Calculated properties

r2SCAN run on Ba3Au4Ga4 in Immm finished: energy of formation = -0.66 eV per atom
r2SCAN+U run on Pt2MnCuO7 in P-1, triclinic (remark: the magnetic order is undecided) finished: net moment = 0.18 μB per atom
r2SCANh run on ZnCdAs4 in F222, orthorhombic finished: electronic permittivity = 12.05, lowest optical vibration at Γ = 51 cm⁻¹, highest vibration at Γ, with the longitudinal shift = 269 cm⁻¹
PBEsol run on Ti3ZrN3 in Cm, monoclinic finished: density = 5.78 g/cm³, energy above competing phases = 30 meV/atom, states at Fermi level = 0.48 per eV per atom
r2SCAN+rVV10 run on β-InSe finished: net moment = 0.00 μB per atom
r2SCAN+rVV10 run on TlCs2AsTe3(310) surface in P213, cubic (remark: perhaps lowered by a distortion) finished: surface energy = 0.28 J/m²
r2SCAN+rVV10 run on Sr2HfS4 in Pbam finished: density = 4.64 g/cm³, cohesive energy = 5.47 eV/atom
r2SCAN+rVV10 run on In2BrCl2(110) surface in P4/mmm, tetragonal (remark: perhaps lowered by a distortion) finished: surface energy = 0.08 J/m²